Simulation summary

At the GGA-PBEsol level, tetragonal NiLaBN (space group P4/nmm) shows a ΔE_f of -1.03 eV/atom.